Computed values

Compound	Symmetry	Case	Theory	Remark	Result
ZrNbN2	P-6m2	-	optB88-vdW	-	DOS within ~0.2 eV of EF 0.390 states/eV per atom; mean Fermi velocity ⟨vF⟩ 4.157 10⁵ m/s
Nb2Mn	-	(0001) film, about 11 Å thick ({111} on the underlying cubic axes)	DFT (PBE)	-	DOS within ~0.2 eV of EF 1.024 states/eV per atom
(110) tetragonal tin monophosphide surface	-	5.4 Å thick	PBEsol+D3	doubtful	DOS within ~0.2 eV of EF 0.425 states/eV per atom
(100) MnFeGe4 surface	I422	11.7 Å thick	DFT (PBEsol)	-	DOS within ~0.2 eV of EF 0.656 states/eV per atom; spin polarisation of the electronic states near the Fermi level -23.36 %; largest local magnetic moment (spin contribution) 2.814 μB
VS2	P-3m1	sheet, 2 layers	r2SCAN+rVV10	-	DOS within ~0.2 eV of EF 0.742 states/eV per atom
CuGaOS	P3m1	(11-20) surface, 5.2 Å film	revPBE	-	DOS within ~0.2 eV of EF 0.170 states/eV per atom
NiPS3	C2/m	sheet, 1 layer	DFT-LDA	not the ground state	DOS within ~0.2 eV of EF 0.614 states/eV per atom; spin polarisation of the electronic states near the Fermi level 4.87 %; largest local magnetic moment (spin contribution) 0.930 μB
(110) Li2GaPTe surface	P4/mmm	10.1 Å thick	DFT-LDA	doubtful	DOS within ~0.2 eV of EF 0.271 states/eV per atom
W2C	Pbcn	(001) surface, 10.4 Å film	DFT (PBE)	-	DOS within ~0.2 eV of EF 0.620 states/eV per atom
FePtNi2	Pmmm	-	vdW-DF-cx	-	DOS within ~0.2 eV of EF 1.036 states/eV per atom; mean Fermi velocity ⟨vF⟩ 2.746 10⁵ m/s; spin polarisation of the electronic states near the Fermi level -51.82 %; largest local magnetic moment (spin contribution) 2.808 μB
(001) CaBi2 surface	Cmcm	11.3 Å thick	DFT (PBEsol)	-	DOS within ~0.2 eV of EF 0.623 states/eV per atom
WMo	Cmmm	(100) surface, 11.1 Å film	DFT (PBE)	-	DOS within ~0.2 eV of EF 0.913 states/eV per atom
GaAlNAs	R3m	-	DFT (PBEsol)	-	DOS within ~0.2 eV of EF 0.149 states/eV per atom
(010) Ca2AgGe surface	Amm2	5.8 Å thick	DFT (PBEsol)	-	DOS within ~0.2 eV of EF 0.692 states/eV per atom
ditantalum silicide (Ta2Si)	I4/mcm	(101) surface, 9.8 Å thick	WC	-	DOS within ~0.2 eV of EF 0.842 states/eV per atom
(100) gamma''-Ni3Nb surface	I4/mmm	3.6 Å thick	DFT (r2SCAN)	-	DOS within ~0.2 eV of EF 1.440 states/eV per atom
NiRu	P4/mmm	-	AM05	-	DOS within ~0.2 eV of EF 1.349 states/eV per atom; mean Fermi velocity ⟨vF⟩ 3.808 10⁵ m/s
SnNbVS6	Cm	-	DFT (r2SCAN)	-	DOS within ~0.2 eV of EF 0.279 states/eV per atom; spin polarisation of the electronic states near the Fermi level 31.50 %; largest local magnetic moment (spin contribution) 1.248 μB
Nb2AsP	Imm2	-	DFT (PBE)	doubtful	DOS within ~0.2 eV of EF 0.172 states/eV per atom; mean Fermi velocity ⟨vF⟩ 3.123 10⁵ m/s
CuSnO2	P4mm	two-dimensional structure, 3-layer	PBE+D3(BJ)	doubtful	DOS within ~0.2 eV of EF 0.363 states/eV per atom
ZrSi2	Fddd	(110) surface, 8.8 Å film	DFT (PBEsol)	-	DOS within ~0.2 eV of EF 0.573 states/eV per atom
(110) RhCo4 surface	I4/m	7.9 Å thick	DFT (PBEsol)	-	DOS within ~0.2 eV of EF 1.288 states/eV per atom; spin polarisation of the electronic states near the Fermi level -54.94 %; largest local magnetic moment (spin contribution) 1.960 μB
(100) ThRu2Ge2 surface	I4/mmm	8.5 Å thick	DFT (PBEsol)	-	DOS within ~0.2 eV of EF 0.760 states/eV per atom
(110) fluorite-type nickel disilicide surface	-	5.8 Å thick	DFT-LDA	doubtful	DOS within ~0.2 eV of EF 0.509 states/eV per atom